Simulation summary

When orthorhombic SrGa₂Te₄ in Cccm is calculated with r2SCAN+rVV10, the average on-site IFC (Sr) is 47 N/m, the average on-site IFC (Ga) is 125 N/m and the average on-site IFC (Te) is 95 N/m.
We ran r2SCAN meta-GGA on orthorhombic BiCu₂O₂(PO₄) in Pnma and found that its formation energy per atom is -1.53 eV per atom.
We ran r2SCAN+U on rhombohedral CaNiPt₃O₈ in R3̄m (temp. 300 K) and found that its a-axis lattice thermal conductivity is 31 W/(m K), its lattice thermal conductivity κ_l in the b direction is 31 W/(m K) and its lattice thermal conductivity along the c axis is 4.5 W/(m K).
We ran r2SCAN meta-GGA on monoclinic NdRuSi₂ in P2₁/m and found that its energy of the highest-frequency phonon mode is 58 meV.
We ran r2SCAN + SOC on orthorhombic CaMgGe in Pnma (remark: The undoped crystal's own electrons and holes change the coefficient by 10 μV/K or more up to 10¹⁸ per cm³ at 300 K, up to 10¹⁹ at 600 K and up to 10²⁰ at 900 K, and the second set's often at heavier doping and lower temperature too. Those values, of which some even have their sign reversed, hang on the gap, and on giving electrons and holes the same relaxation time. r2SCAN usually makes a gap too narrow. HSE06 gives these bands a gap of 0.27 eV) and found that its intrinsic carrier concentration n_i at T = 300 K is 4.8e+17 cm^-3, its intrinsic carrier concentration n_i at T = 600 K is 8.5e+18 cm^-3 and its intrinsic carrier concentration n_i at T = 900 K is 3.3e+19 cm^-3.
When Ca5Pt2 in C2/c is calculated with r2SCAN meta-GGA, the high-frequency edge of the phonon DOS is 233 cm-1, the mean phonon frequency is 127 cm-1, the Debye characteristic temperature from the first moment of the phonon spectrum is 243 K, the largest phonon band gap is 0 cm-1, the zero-point energy is 23.6 meV per atom and the specific heat at constant volume at 298 K is 0.285 J/g·K.
When conduction electrons in orthorhombic ordered Sn₀.₅Ge₀.₅S in Pmc2₁ is calculated with HSE06 + SOC, the thermoelectric power (TEP) at 300 K with doping of 1e+18 per cubic centimetre is -470 μV/K, the thermoelectric power (TEP) at 300 K with doping of 1e+19 per cubic centimetre is -277 μV/K, the thermoelectric power (TEP) at 300 K with doping of 1e+20 per cubic centimetre is -113 μV/K and the thermoelectric power (TEP) at 300 K with doping of 1e+21 per cubic centimetre is -40 μV/K.
When tetragonal Mg₇NiO₈ in P4/mmm (temp. 600 K) is calculated with r2SCAN+U, the upper cut-off frequency enclosing 50% of the integrated spectral thermal conductivity κ(ω) is 106 cm-1 and the upper cut-off frequency enclosing 90% of the integrated spectral thermal conductivity κ(ω) is 360 cm-1.